According to r²SCAN on r²SCAN+rVV10 geometries, a free-standing (001) film of 6 cation layers cut from polar orthorhombic (Pca21) HfO2 (polar axis c, at -1.5% biaxial strain, with 1 × (OH⁻ added on the positive face and H⁺ added on the negative face) per 25 Å² cell) (remark: not checked against measurements; rough, as the bare film leaves this phase) has an energy change from the bare film (per pair of charges put on the faces, taking up H2O, negative if favorable) of -0.509 eV.